| crystal | symmetry | functional | remark | E_form [eV/atom] |
|---|---|---|---|---|
| Mo6Cr7 | R-3m | HSE06 | doubtful: it includes the strain energy of another functional's geometry | 0.76 |
| InGa3PSb3 | P1 | HSE06 | doubtful: it includes the strain energy of another functional's geometry | -0.23 |